First-principles data

Calculations on a potassium-on-silicon substitution in 4H-silicon carbide (2a site, CN = 4 (C), d_avg = 1.88 Å) with r²SCAN (remark: this charge state isn't settled) yield a net atomic charge of K from Bader analysis, defect charge state +1 of 0.71 e.
Calculations on a potassium interstitial in beta-silicon nitride with r²SCAN (remark: this charge state isn't settled) yield a net atomic charge of K from Bader analysis, defect charge state -1 of 0.73 e.